## rhombohedral Ba2NH (space group No. 166), ε_biax = -1% in the (0001) plane
PBEsol results
Hill-averaged shear modulus GH: 21.64 GPa
Hill-averaged Young's modulus: 54.71 GPa
C11: 77.83 GPa
C12: 26.11 GPa
C13: 21.07 GPa

## C (space group Fd-3m), +1.6% biaxial strain in the (001) plane
RPBE results
strain energy: 9.392 meV atom⁻¹
mean in-plane stress σ∥ (positive = tensile): 16.91 GPa